When Hf2Ga3Al in Cmmm is calculated with r2SCAN meta-GGA, the heat of formation is -0.48 eV per atom.

We ran r2SCAN+rVV10 on NiPTe3 in C2/m and found that its heat of formation is -0.04 eV per atom.

When Ra2ZrS4 in Pnma is calculated with r2SCAN meta-GGA, the heat of formation is -2.10 eV per atom.

When LiCuSb in F-43m is calculated with r2SCAN meta-GGA, the heat of formation is -0.35 eV per atom.

We ran r2SCANh on Ga24Al7SbN32 in P1 (no spin) and found that its heat of formation is -0.81 eV per atom.

We ran r2SCAN+U on spinel ZnFeCrO4 in Imma and found that its heat of formation is -1.98 eV per atom.

We ran GGA-PBEsol on Mo3Ir in Pm-3n and found that its heat of formation is -0.10 eV per atom.

We ran r2SCAN meta-GGA on Ba12FeRu3O28 in P1 and found that its heat of formation is -2.00 eV per atom.

We ran r2SCAN meta-GGA on Cu2BeSiTe4 in I-42m (no spin) and found that its heat of formation is -0.18 eV per atom.

We ran GGA-PBEsol on La8Hf15Ir16Cu in P-4m2 and found that its heat of formation is -0.73 eV per atom.

When NaCaPd2Si in C2 is calculated with DFT-LDA, the heat of formation is -0.61 eV per atom.

When GdNbO4 in C2/c is calculated with r2SCAN meta-GGA, the heat of formation is -3.41 eV per atom.

We ran HSE06 hybrid DFT on InAsTe3 in P21/c and found that its heat of formation is -0.09 eV per atom.

When GeV3O9 in Cc is calculated with r2SCAN+U, the heat of formation is -2.19 eV per atom.

When Pb8Ge7VF48 in P-1 is calculated with PBE0, the heat of formation is -2.62 eV per atom.

We ran r2SCAN meta-GGA on VIr2 in P4/mmm and found that its heat of formation is -0.53 eV per atom.

We ran r2SCAN meta-GGA on NbAs in P-6m2 and found that its heat of formation is -0.79 eV per atom.

We ran r2SCAN+rVV10 on Nb6FeRh in Pm-3 and found that its heat of formation is -0.15 eV per atom.

When Ca3VN3 in Cmcm is calculated with r2SCANh, the heat of formation is -1.28 eV per atom.

We ran r2SCAN meta-GGA on CaZn11 in I41/amd and found that its heat of formation is -0.20 eV per atom.

We ran r2SCAN meta-GGA on Cd2Sn3O8 in C2/m and found that its heat of formation is -1.66 eV per atom.

When Hf3ZrO8 in I-42m is calculated with r2SCAN+rVV10, the heat of formation is -3.81 eV per atom.

We ran r2SCAN+U on Ba16CoSc7Mo8O48 in Fmmm and found that its heat of formation is -3.04 eV per atom.

When Hf16Ta8C23F in Cm (no spin) is calculated with r2SCAN meta-GGA, the heat of formation is -1.03 eV per atom.